Computed values

transition-state theory on HSE06-D3(BJ)//r2SCAN+rVV10 run on amorphous SiO2 with 4.1 Si-CH3 per nm², reaction HfCp(NMe2)3 → Hf(C5H5)(NMe2)2* + NMe2* (opening one of the surface's Si-O bonds; HfCp(NMe2)3 = (cyclopentadienyl)tris(dimethylamido)hafnium), 1.45 nm² cell, gas at 10 Pa (remark: r2SCAN+rVV10 missed its lab check on sticking probabilities; an unconfirmed saddle; may include the release of crowding strain; one patch of a glass that a learned potential made; the slab may have a lower form; with estimated vibrations) finished: Arrhenius activation energy of the reaction from the adsorbed state (250 °C) = 1.23 eV, log10 of the rate constant of the reaction from the adsorbed state in s⁻¹ (250 °C) = 0.2, log10 of the reverse rate constant in s⁻¹ (250 °C) = 5.2, log10 of the forward rate per site in s⁻¹, ignoring the reverse reaction (250 °C) = -6.9
transition-state theory on r2SCAN+rVV10 run on wurtzite CoO(0001) with 5.7 bridging OH per nm² (a model of cobalt's native oxide), reaction OH* + BuSH → SBu* + H2O (BuSH = butanethiol), 1.40 nm² cell, gas at 10 Pa (remark: this method missed its lab check on sticking probabilities; includes a rearrangement of the surface) finished: Arrhenius activation energy of the reaction from the adsorbed state (250 °C) = 0.10 eV, log10 of the prefactor of the reaction from the adsorbed state in s⁻¹ (250 °C) = 12.5, log10 of the rate constant of the reaction from the adsorbed state in s⁻¹ (250 °C) = 11.6